AgNi2Sc [No. 123] by r2SCAN meta-GGA => near-Fermi-level density of states (DOS, window half-width ≈ 0.4 eV) 0.421 states/eV per atom
Cd2In2SiSn3Sr8 [No. 42] by DFT-LDA (remark: doubtful: it includes the strain energy of another functional's geometry) => ΔE_mix vs. Pmm2 Sr4CdInSi2 and Pmm2 Sr4CdInSn2 4.900 meV/atom